Simulation summary

formula & space group & functional & average volume per atom [Å^3/atom] \\
\hline
La$_2$ScO$_2$ & I4/mmm & HSEsol+SOC & 27.1 \\